Calculated properties

m-HfO₂ (001) slab in vacuum (P21/c, 6 cation layers), with 1 × (3 O → 2 N) substitution on each surface per 26 Å² cell; HSE06 on r2SCAN+rVV10 geometries (remark: this method missed its lab check; the k-mesh can miss a band edge); mean bulk-based ionization potential (IP) of the top and bottom surfaces: 8.81 eV
vacuum-separated Hf₀.₅Zr₀.₅O₂ (100) slab containing 5 cation planes and constructed from the nonpolar orthorhombic structure (space group Pbcn), indices defined for lattice constants 4.9, 5.7, 5.2 Å, hafnium and zirconium occupying alternate planes, nothing adsorbed; r2SCAN+rVV10 (remark: not checked against measurements; the k-mesh can miss a band edge); IP (average of both sides): 7.58 eV; depth of the conduction band minimum below the vacuum level, averaged over both faces: 3.05 eV; calculated band gap (counting any surface states): 4.54 eV
m-ZrO₂ (110) slab in vacuum (P21/c, 4 cation layers), clean surface; HSE06 on r2SCAN+rVV10 geometries (remark: not checked against measurements; the k-mesh can miss a band edge); IP (average of both sides): 6.90 eV; depth of the conduction band minimum below the vacuum level, averaged over both faces: 1.62 eV; calculated band gap (counting any surface states): 5.28 eV